First-principles data

| crystal | case | functional | remark | reaction energy ΔE for host + Ru(s) → Ru-substituted host + Rh(s) [eV] |
|---|---|---|---|---|
| substitutional Ru on the Rh site 3.3 Å below the Si-terminated (011) surface of MnP-type RhSi | axes b < a < c | BEEF-vdW on rescaled rev-vdW-DF2 geometries | the same calculation in rev-vdW-DF2 missed its lab check on pure metals | 0.53 |